Computed values

* UNi3Pt2 [Imm2]: r²SCAN density of states within about 0.4 eV of the Fermi energy 1.277 states/eV per atom, arithmetic mean of the Voigt and Reuss shear moduli 81.88 GPa, Young's modulus (Voigt–Reuss–Hill average) 218.2 GPa, highest Γ-point phonon frequency of the simulation cell 357.8 1/cm, Poisson's ratio (Hill) 0.333, speed of sound (longitudinal, polycrystalline) 4.648 km s⁻¹
* V7Co6 (10-11) [R-3m], thickness t = 8.0 Å: vdW-DF2 workfunction 4.74 eV
* BaAg3Sb2 (100) [C2/m], thickness t = 7.9 Å: HSE06 density of states within about 0.2 eV of the Fermi energy 0.160 states/eV per atom
* Sc3MnAl3Si2 [P-62m]: LDA (remark: not the ground state) calculated E_g 0.00 eV
* Cd4HgS4Te (100) [Imm2], thickness t = 6.4 Å: r²SCAN calculated smallest valence-to-conduction band gap at the same k-point 1.193 eV
* HfTaS2Te2 [P3m1], neutral Ta interstitial, 24-atom cell, from the pure elements: vdW-DF-C09 (remark: doubtful: it includes the strain energy of another functional's geometry) defect formation energy 0.43 eV
* Ta5S8 [C2/m]: AM05 calculated E_g 0.00 eV
* TiV2Mo [Fm-3m]: GGA-PBEsol average volume per atom 14.2 Å³/atom